PBEsol gives CoCuAl4 (I422) a volume of 13.9 A^3/atom.